First-principles data

Crystal & Space group & Case & Method & Result \\
\hline
HfZr2O6 & I4/mmm & - & HSE06@PBE & calculated direct band gap 5.587 eV \\
rhombohedral SnTiC2 & R-3m, #166 & -2.4% biaxial strain parallel to (0001) & PBEsol & electronic density of states near the Fermi level (within about 0.2 eV) 0.228 states/eV per atom; avg. Fermi velocity v_F 5.331 10⁵ m/s; strain-induced change in total energy 21.70 meV/atom; average in-plane stress (tensile positive) -12.19 GPa \\